Calculated properties

DFT-r2SCAN predicts that ordered LaCl₁.₅I₁.₅ (P6̄) (remark: without LO-TO splitting) has a top zone-centre optical mode of 225 cm^-1. PET-OMat-S (machine-learned potential) gives Ni5Ag (Cmmm) (on the lattice of Ni5In) (remark: without LO-TO splitting) a top zone-centre optical mode of 249 cm^-1. DFT-PBEsol gives Al₆PAs₅ (P4̄m2) (remark: without LO-TO splitting) a top zone-centre optical mode of 428 cm^-1. DFT-PBEsol predicts that TaMo₂Mn (Immm) (remark: without LO-TO splitting) has a top zone-centre optical mode of 260 cm^-1. DFT-PBEsol gives Cu2InGaO4 (P-6m2) (remark: without LO-TO splitting) a top zone-centre optical mode of 724 cm^-1. DFT-r2SCAN predicts that Na₂CdSnSe₄ (I4̄) (in the unit cell of Na₂CdSnS₄) (remark: without LO-TO splitting) has a top zone-centre optical mode of 271 cm^-1. DFT-r2SCAN predicts that Rb3Ag2AuCl6 (C2/m) (remark: without LO-TO splitting) has a top zone-centre optical mode of 337 cm^-1. DFT-PBEsol predicts that Cu2HgSiSeS2Te (Cm) (-1.5% uniaxial strain along [100], other dimensions held) (remark: without LO-TO splitting) has a top zone-centre optical mode of 449 cm^-1. r2SCAN+rVV10 predicts that ordered Sn₂Te₂Se₀.₅S₀.₅ (P2/m) (remark: without LO-TO splitting) has a top zone-centre optical mode of 181 cm^-1. DFT-r2SCAN predicts that zinc-blende beryllium monosulfide (+2% biaxial strain parallel to (110), zero out-of-plane strain) (remark: without LO-TO splitting) has a top zone-centre optical mode of 542 cm^-1. GAM predicts that Li₂TlBiBr₆ (R3̄) (remark: without LO-TO splitting) has a top zone-centre optical mode of 211 cm^-1. DFT-r2SCAN gives Ca2Rh3Zn (R-3m) (remark: without LO-TO splitting) a top zone-centre optical mode of 256 cm^-1.